Calculated properties

orthorhombic SnZrSrBaO6 (Pmmm) by HSE03 -> theoretical min. direct gap 5.141 eV
orthorhombic GaInO3 (Pnma) by DFT (LDA) -> theoretical min. direct gap 1.750 eV; vs experimental value: GaInO3 (β-Ga2O3 type, C2/m): band gap 3.3 eV (approximate)